Computed values

[HSE06 on r2SCAN geometries] a-InGaO (In:Ga = 1:5), O atom (neighbours Ga at 1.89 Å (which has 4 O), In at 2.20 Å (5 O), In at 2.27 Å (6 O), In at 2.34 Å (6 O); 3.32 Å from the defect) at an O vacancy holding one H (charge 0; as H on metal; the missing O was bonded to 1 In and 2 Ga; nearest metals Ga at 1.9 Å, In at 2.1 Å, Ga at 2.1 Å, Ga at 3.1 Å and Ga at 3.6 Å) (remark: not checked against measurements; a learned potential made the glass; this form is never the stable one in HSE06): contact hyperfine parameter for O-17 = -60.3 MHz, principal value of A(¹⁷O) with the smallest magnitude = -51.2 MHz, intermediate-magnitude principal component of the oxygen-17 hyperfine interaction = -51.5 MHz, ¹⁷O HFC tensor principal value of greatest magnitude = -78.1 MHz
[r2SCAN] a-GaZnO (Ga:Zn = 1:5), O atom (neighbours Ga at 1.91 Å (which has 4 O), Zn at 2.02 Å (3 O), Zn at 2.04 Å (4 O), Zn at 2.10 Å (4 O); 3.43 Å from the defect) at an O vacancy (charge +1; the missing O was bonded to 1 Ga and 2 Zn; nearest metals Zn at 1.7 Å, Zn at 1.8 Å, Ga at 2.5 Å, Zn at 2.7 Å and Zn at 2.8 Å) (remark: not checked against measurements; a learned potential made the glass; this form is never the stable one in HSE06): contact hyperfine parameter for O-17 = -45.1 MHz, principal value of A(¹⁷O) with the smallest magnitude = -36.8 MHz, intermediate-magnitude principal component of the oxygen-17 hyperfine interaction = -36.8 MHz, ¹⁷O HFC tensor principal value of greatest magnitude = -61.7 MHz